First-principles data

* NbRu6Al5 (space group Immm), (001) surface, 6.4 Å film: PBEsol DOS within ~0.2 eV of E$_{F}$ 0.856 states/eV per atom
* Nb$_{4}$W$_{3}$Mo$_{4}$ (space group C2/m, no. 12), (110) facet, 13.3 Å slab: r2SCAN DOS within ~0.2 eV of E$_{F}$ 0.666 states/eV per atom